{"formula": "CdBiO2I", "sg": "Cmcm", "xc": "r2SCAN+D4", "magnetic moment per atom [μ_B/atom]": 0.0}